First-principles data

[DD-RSH-CAM+SOC] Pb7STe6 (No. 12): theoretical gap between filled and empty levels = 0.097 eV
[DFT (r2SCAN)] Au8ZnAl2 (No. 2), (001) surface plane, 13.2 Å thin film: theoretical band gap = 0.00 eV
[DFT (r2SCAN)] Ti5Ru6Sb (No. 71), (001) surface plane, 19.6 Å thin film: surface energy = 2.91 J/m²
[DFT (r2SCAN)] Pd2Ni2GeSi (No. 99), Au substitutional on Ni (Au(Ni)), substituted fraction x = 1/8: substitution energy = 1.80 eV
[PBEsol+D3(BJ)] Bi4Sb2SeTe8, neutral Se-on-Sb antisite defect (Se(Sb)) in a sheet, calculated in a cell of 30 atoms (remark: doubtful): work function = 5.00 eV
[hybrid DFT (HSE06)] BaSb2Al2O7 (No. 155), Ga substitutional on Al (Ga(Al)), substituted fraction x = 1/8: theoretical widest gap near the Fermi level = 4.474 eV, theoretical gap between filled and empty levels = 4.474 eV
[DFT (r2SCAN)] La2Cu2Ga (No. 71): density of states within about 0.2 eV of the Fermi level = 0.880 states/eV per atom
[hybrid DFT (HSE06)] ordered NiSi0.5Ge0.5 (No. 4): theoretical band gap = 0.00 eV